Simulation summary

crystal; case; theory; remark; lower limit of log10 of the uptake rate on Ru(0001) over that on fluorinated Si3N4 (250 °C); lower limit of log10 of the uptake rate on Ru(0001) over that on fluorinated Si3N4 (350 °C); upper limit of log10 of the uptake rate on Ru(0001) over that on fluorinated Si3N4 (250 °C); upper limit of log10 of the uptake rate on Ru(0001) over that on fluorinated Si3N4 (350 °C)
bare Ru(0001) versus amorphous Si3N4 with 4.3 F and 4.3 NH per nm²; "initial uptake of tricarbonyl(trimethylenemethane)ruthenium after the inhibitor aniline (100 Pa; a layer with a one-molecule gap in each cell wherever it stays), precursor at 10 Pa"; transition-state theory on rev-vdW-DF2//r2SCAN+rVV10 (no better than guessing on published processes); "this method missed its lab check on sticking probabilities; first steps on ideal surfaces, not a film's selectivity; one patch of a glass that a learned potential made; the limits are for a further step that takes 1 s or no time; the slab has a lower form; this approach missed its lab check on selectivity; uptake on Ru(0001) may be too high; uptake on fluorinated Si3N4 may be too low"; 13.3; 11.9; 16.2; 15.1